First-principles data

When Si segregated to a substitutional site at the Σ5 (310)[001] STGB in fcc Cu (one Si atom per 0.20 nm² of GB area, tension normal to the GB at 0 K, lateral lattice parameters fixed, 40-site bicrystal, minimum width 3.6 Å, GB spacing 12 Å, strain relative to the length of the clean bicrystal) is calculated with r2SCAN meta-GGA (remark: not fully relaxed), the radius of the largest void, to the nearest nucleus (at 15% strain) is 2.8 Å and the largest lateral slip between neighbouring atoms (at 15% strain) is 1.8 Å.

When V_Si near the SiO2/4H-SiC(1-100) interface (1.0 Å into the 4H-SiC from interface 1, at a site bonded to 3 C + 1 O, Fermi level at the VBM of 4H-SiC, against Si) is calculated with HSE06 hybrid DFT (remark: one site in one model; the defect moves or rebonds away from this site; includes a wider rearrangement of the stack; not checked against measurements), the formation energy (charge +2) is 3.26 eV, the formation energy (charge +1) is 4.15 eV, the formation energy (charge 0) is 5.74 eV and the formation energy (charge -1) is 8.00 eV.

When gaseous AlH3(OMe2) (name: (dimethyl ether)trihydridoaluminium) is calculated with binary-encounter-Bethe (BEB) theory on Hartree-Fock orbitals with an ωB97M-V threshold (remark: this method missed its lab check), the peak total electron-impact ionization cross section is 11.4 Å².

When an O atom (in a molecule with no bond to the surface; bonded to P; accepting 2 H bonds from O) of intact adsorbed PO(OMe)3 on (101)-oriented α-cristobalite SiO2 with a single-silanol surface concentration of 4.9 × 10¹⁴ cm⁻² (adsorption density 0.61 nm⁻²) is calculated with PBEsol ΔSCF on r2SCAN+rVV10 geometries (remark: its lab check passed, but had no case like this), the core-level O 1s binding energy (from the vacuum level of the adsorbate-free surface, calibrated to one measured line) is 537.61 eV and the core-level O 1s binding-energy shift (relative to the substrate's own line) is -0.34 eV.

We ran GGA-PBEsol on a 2-atom Zn cluster on hydroxylated α-Al2O3(0001), with 15.3 bridging OH per nm² (lowest form found, unreacted with the surface) (remark: the same calculation in r2SCAN+rVV10 missed its lab check) and found that its binding energy per atom against isolated adatoms (positive if bound) is 0.04 eV, its energy to detach one atom as an isolated adatom is 0.09 eV, its energy per atom relative to the bulk metal is 1.40 eV and its binding energy per atom against free atoms (positive if bound) is 0.18 eV.

We ran RPBE-D3//r2SCAN+rVV10 on N2 on fluorinated rutile TiO2(110) (5.2 terminal F and 5.2 bridging F per nm²) (molecular adsorption, coverage 0.87 nm⁻²) (remark: not checked against measurements; depends on the slab's thickness; the surface is metastable, as it has a lower form) and found that its adsorption energy (negative if bound) is -0.12 eV.

We ran DD-RSH-CAM on a substitutional rhenium impurity at the lead site in macedonite (lead titanium oxide) (remark: spin-orbit coupling matters here, and is left out; less sure for a partly filled d or f shell; a charge may not be stable) and found that its transition level above valence band (0/-1) is 2.63 eV, its transition level below conduction band (0/-1) is 1.23 eV, its transition level above valence band (-1/-2) is 2.71 eV and its transition level below conduction band (-1/-2) is 1.15 eV.

We ran r2SCAN+rVV10 on S-covered Au(100) at a coverage of 5.9 S atoms/nm², starting from the clean surface (1.34 nm^2 surface supercell) (remark: a rebuilt layer, which a real surface needn't reach; from a provisional projection) and found that its mean ICOHP of the intact back bonds to Au before the modification (lifted surface Au bonded to 2 S of the added atoms) is -0.84 eV and its mean ICOHP of the intact back bonds to Au after the modification (lifted surface Au bonded to 2 S of the added atoms) is -0.49 eV.

When wurtzite Al0.75Sc0.25N doped with O (6.25% of anion sites), charge-compensated by cation vacancies (2.08% of cation sites) ((0001) film, 0% biaxial strain, one Al35Sc12N45O3 SQS, lowest-barrier unconstrained switching path found, 48 f.u.) is calculated with r2SCAN+rVV10 (remark: not checked against measurements), the switching barrier is 72.3 meV per formula unit.

When polar orthorhombic Hf0.5Zr0.5O2 (space group Pca2_1) with 3.12% of the cations replaced by Y and 3.12% by P (unstressed, one Hf15Zr15YPO64 special quasi-random structure, single-domain, long axis labelled 1, positive 3 along the polarization relative to the fluorite parent phase) is calculated with DFT-LDA (remark: not checked against measurements), the elastic constant C11 is 372 GPa, the elastic constant C22 is 372 GPa, the elastic constant C33 is 363 GPa, the elastic constant C23 is 138 GPa, the elastic constant C13 is 129 GPa and the elastic constant C12 is 153 GPa.

When H2 adsorbed on the Cl-precovered (8.6 nm⁻²), Al/Sc-terminated Al3Sc(111) surface (cell cross-section 1.16 nm^2) is calculated with r2SCAN+rVV10//rev-vdW-DF2 (remark: the same calculation in rev-vdW-DF2 missed its lab check on clean surfaces), the adsorption energy (negative if bound) is -0.05 eV.

When H interstitial close to the Ge(001)/GeO2 interface (0.3 Å inside a-GeO2 from interface 2, coordinated by 1 O (q = +1) or 1 Ge (q = -1)) is calculated with HISS (remark: one site in one model; a metastable level in HSE06; its rebonding leaves an atom further out short of a bond; the same calculation in HSE06 missed its lab check), the transition level above valence band of Ge (0/-1) is 0.59 eV.

When the gas-phase dissociative electron attachment e⁻ + 4-MeOC6H4NH2 → C6H6N⁻ (SMILES Nc1cc[c]cc1) + OCH3 (parent molecule: 4-methoxyaniline) is calculated with CCSD(T)//ωB97X-D3(BJ) (remark: not checked against measurements), the thermochemical threshold energy at 0 K is 3.26 eV.

When the band of the antisymmetric Hf-O stretch of O bonded to four Hf (one mode per cell) at the reacting site before the step (O)2HfCl2* + H2O → (O)2HfCl(OH)* + HCl (earlier: HfCl4 binds at O-H and loses Cl as HCl, then the grafted group loses Cl as HCl to another O-H) on hydroxylated m-HfO2(-111) surface (OH coverage: 2.3 nm⁻² terminal, 2.3 nm⁻² bridging) (supercell cross-section 1.3 nm²) is calculated with rev-vdW-DF2 (remark: such values missed their lab check in r2SCAN+rVV10; less sure, as it couples to atoms that were held), the harmonic wavenumber is 544 cm-1.

When wurtzite Al0.67Sc0.33N alloyed with Mg and Si at 8.33% and 8.33% of the cation sites, respectively (zero pressure, single Al24Sc16Si4Mg4N48 SQS realization, lowest switching path found with all atoms free to move independently, 48 f.u.) is calculated with DFT-LDA (remark: not checked against measurements), the switching barrier is 59.9 meV per formula unit.

When an O atom (bonded to 2 Zn at 1.92 to 2.20 Å and 2 In at 2.19 Å; 2.5 Å from the defect's centre; 3.2 Å into the amorphous In3GaZn2O8 from the interface) at an O vacancy (charge +2; 5.2 Å into the amorphous In3GaZn2O8 from the interface) in a stack of amorphous In3GaZn2O8 with an amorphous Al2O3 overlayer is calculated with HSE06 ΔSCF (remark: atoms' shifts narrowly missed their lab check; one small model of the interface; includes a wider rearrangement of the stack), the core-level O 1s binding-energy shift (relative to the mean line inside the amorphous In3GaZn2O8 without the defect) is 0.51 eV.

We ran DD-PBE0 on HSE06 geometries on Si on In's site next to a vacancy of P in zinc-blende InP (F-43m) (charge +1, spin 1/2, about Cs symmetry, nucleus: In with 4 P at 2.54 to 2.60 Å, 4.02 Å from the atom with the most spin) and found that its net spin on the atom (in its Voronoi cell) is 0.027 electrons.

When H atom transfer from adsorbed AlH3Cl to the Al-terminated NiAl(100) surface, leaving AlH2Cl* is calculated with rev-vdW-DF2, the Al-H distance in the transition state (breaking bond) is 2.73 Å, the magnitude of the transition state's imaginary frequency (rigid slab) is 74 cm-1, the net Bader charge on the adsorbate in the transition state is -1.92 e and the zero-point correction to the forward barrier is -0.05 eV.

When an O atom (bonded to 3 In and 1 Zn; 2.66 Å from the defect) at an O vacancy holding one H (charge +1; as H on metal; the missing O was bonded to 4 In; nearest metals In at 2.1 Å, In at 2.3 Å, In at 2.3 Å, In at 2.5 Å and In at 3.1 Å) in non-crystalline In–Ga–Zn oxide with [In]:[Ga]:[Zn] = 3:1:1 is calculated with HSE06 on r2SCAN geometries (remark: such values missed their lab check; a learned potential made the glass), the quadrupole coupling C_Q of ¹⁷O is -1.23 MHz.

We ran GGA-PBEsol on N on S's site next to N on S's site in 2H-WS2 (P63/mmc) (2H polytype, at the measured lattice, charge 0, Cs symmetry) and found that its mean distance from N to 3 W neighbours (for the other of the defect's two N) is 2.010 Å and its mean distance from N to 3 W neighbours (for one of the defect's two N) is 2.010 Å.

When Si on Hf's site next to a vacancy of O in HfZrO4 (Pc) (on the O site with 2 Hf + 2 Zr neighbours at a mean 2.19 Å, net spin 1 μB at charge +1 and 0 μB at charge 0, in a metastable form at charge 0) is calculated with DD-r2SCAN (remark: one charge is never the lowest (negative U); such values missed their lab check), the relaxation energy (charge +1, from the geometry of charge 0) is 0.92 eV, the Huang Rhys factor (charge +1, from the geometry of charge 0) is 23, the effective phonon energy (charge +1, along the +1/0 configuration coordinate) is 32 meV, the relaxation energy (charge 0, from the geometry of charge +1) is 0.87 eV, the Huang Rhys factor (charge 0, from the geometry of charge +1) is 22 and the effective phonon energy (charge 0, along the +1/0 configuration coordinate) is 32 meV.

We ran r2SCAN+rVV10 on polar orthorhombic (Pca21) HfO2 with Y on 6.25% of the cation sites and H on 3.12% of the anion sites (stress-free, one quasi-random Hf30Y2O62H2 cell, uniform polarization reversal with oxygen crossing the cation planes, through Pbcm) and found that its volume per cation site (at the transition state) is 32.62 Å³ and its calculated band gap (at the transition state) is 4.93 eV.

When C on S's site next to C on S's site in 2H-MoS2 (P63/mmc) (2H polytype, at the measured lattice, charge 0, D3h symmetry, local vibrational mode: the 4th highest of 5, shared by the defect's C and C) is calculated with r2SCAN meta-GGA, the harmonic wavenumber is 529 cm-1 and the harmonic wavenumber (¹³C in place of ¹²C at both of the defect's C) is 513 cm-1.

When a surface W atom (bonded to H and 10 W; level with the adsorbate-free surface's top heavy atom; one of 2 alike) beside intact adsorbed Sn(NMe2)4 on bare W(110) surface (adsorption density 0.88 nm⁻²) is calculated with r2SCAN+rVV10 (remark: at best metastable, as a reacted form is lower), the bond length W-H is 2.15 Å, the shortest bond length W-W is 2.68 Å and the longest bond length W-W is 3.22 Å.

We ran r2SCAN-D4/SMD//B3LYP-D4 with no outer waters on the aqueous conversion of [Ag(C3H2O4)2]³⁻ (linear, singlet, ligand bound by 2 carboxyl O) to [Ag(C3H2O4)2]³⁻ (seesaw, singlet, ligand bound by 4 carboxyl O) (ligand, in any protonation state: malonate) (remark: not checked against measurements) and found that its standard Gibbs energy change at 25 °C is 5.6 kJ/mol.

When a Ga atom (neighbours O at 1.84, 1.86, 1.86 and 1.86 Å; nearest metal Ga at 2.75 Å; 4.21 Å from the defect) at an O vacancy with one H 2.3 Å away (charge 0; as H on metal; the missing O was bonded to 3 Ga; the metals nearest to the vacant site are Ga at 1.6 Å, Ga at 1.7 Å, Ga at 1.9 Å, Zn at 3.2 Å and Ga at 3.3 Å) in a-Ga-Zn-O (cation ratio Ga:Zn = 5:1) is calculated with r2SCAN meta-GGA (remark: not checked against measurements; a learned potential made the glass; this method's Ga and In couplings were 30 to 70% too small in two measured radicals; the isotropic part lacks core polarization; this form is never the stable one in HSE06), the isotropic ⁶⁹Ga hyperfine coupling is 71.6 MHz, the principal ⁶⁹Ga hyperfine value (smallest in size) is 69.3 MHz, the principal ⁶⁹Ga hyperfine value (middle in size) is 69.5 MHz and the principal ⁶⁹Ga hyperfine value (largest in size) is 75.8 MHz.

When a substitutional cadmium impurity at the nitrogen site in niobium subnitride (P-31m, no. 162) (lowest-energy inequivalent site) is calculated with PBEsol on r2SCAN geometries (remark: not checked against measurements), the solution energy (against bulk Cd and N2) is 9.71 eV.

We ran binary-encounter-Bethe (BEB) theory on Hartree-Fock orbitals with an ωB97M-V threshold on gaseous Ga(NH2)(NHtBu)2 (name: amidobis(tert-butylamido)gallium) (remark: not checked against measurements) and found that its total electron-impact ionization cross section at 70 eV is 30.4 Å², its total electron-impact ionization cross section at 100 eV is 29.9 Å², its total electron-impact ionization cross section at 200 eV is 24.2 Å², its total electron-impact ionization cross section at 500 eV is 14.5 Å² and its total electron-impact ionization cross section at 1000 eV is 8.90 Å².

When a pair made of a substitutional carbon impurity at the nitrogen site and a nitrogen vacancy in β-trisilicon tetranitride (P63/m, no. 176) (3-fold Si-coordinated N site (mean distance 1.73 Å) and 3-fold Si-coordinated N site (mean distance 1.74 Å), total magnetic moment 0 μB for q = +2 and 1 μB for q = +1, metastable configuration for q = +1) is calculated with r2SCAN meta-GGA (remark: one charge is never the lowest (negative U); such values missed their lab check), the relaxation energy (charge +2, from the geometry of charge +1) is 1.42 eV, the Huang Rhys factor (charge +2, from the geometry of charge +1) is 46, the effective phonon energy (charge +2, along the +2/+1 configuration coordinate) is 27 meV, the relaxation energy (charge +1, from the geometry of charge +2) is 2.05 eV, the Huang Rhys factor (charge +1, from the geometry of charge +2) is 61 and the effective phonon energy (charge +1, along the +2/+1 configuration coordinate) is 31 meV.

When a surface Ru atom (bonded to 4 H and 9 Ru, and to Si of the adsorbate; 0.3 Å above the adsorbate-free surface's top heavy atom; one of 2 alike) beside intact adsorbed SiH2(NHtBu)2 on Ru(0001)-(1×1)-H with H in all fcc hollows (adsorption density 0.63 nm⁻²) is calculated with r2SCAN on r2SCAN+rVV10 geometries (remark: at best metastable, as a reacted form is lower), the Bader charge of Ru (ground state) is 0.08 e and the Bader charge of Ru (with the core hole, counting its charge) is -0.22 e.

When the first transition state in the aqueous cleavage of the Si-N bond of Si(NHSiH3)(NH2)2-NHSiH3 (a cluster model of silicon nitride) by two HF (3 further explicit waters, etchant at 1 mol/L, its parts already together, associative path; at this point: Si-F forms and H transfer) is calculated with B3LYP-D4/C-PCM, the Si-N distance (bond to the leaving group) is 1.705 Å, the magnitude of the imaginary frequency is 66 cm-1, the Si-F distance (forming bond) is 2.567 Å and the angle between the forming bond and the bond to the leaving group is 79 degrees.

We ran G0W0@ωB97X-D3(BJ)//ωB97X-D3(BJ) on gaseous Ta(tBu)Cl4 (name: (tert-butyl)tetrachlorotantalum) (remark: not checked against measurements) and found that its binding energy of occupied level 7 (counted from the highest, with levels of like energy grouped) is 13.0 eV, its binding energy of occupied level 8 (counted from the highest, with levels of like energy grouped) is 13.5 eV, its binding energy of occupied level 9 (counted from the highest, with levels of like energy grouped) is 13.6 eV, its binding energy of occupied level 10 (counted from the highest, with levels of like energy grouped) is 14.2 eV, its binding energy of occupied level 11 (counted from the highest, with levels of like energy grouped) is 14.3 eV and its binding energy of occupied level 12 (counted from the highest, with levels of like energy grouped) is 15.7 eV.